Simulation summary

Compound	Functional	Remark	Reaction energy for separately adsorbed reactants and products [eV]
Ru(PF3)* → Ru* + PF3* on the Ru(0001) surface	r²SCAN+rVV10//rev-vdW-DF2	this method puts whole depositions too far uphill; a bond is so stretched that an adsorbate may be little more than its pieces; a ligand is bound by another atom than usual	0.00